Crystal; Space group; Case; Functional; Defect formation enthalpy ΔHf [eV]
Sc2NiIn8; P4/mmm; neutral point defect B_i, 33-atom cell, chemical potentials of the pure elements; PET-MAD-S 1.6 (machine-learned potential); 1.93